Computed values

At the PET-MAD-S 1.6 (machine-learned potential) level, NaLi3Be2Te3S in Cm, No. 8 shows a maximum phonon frequency at Γ (simulation cell) of 547.3 cm-1.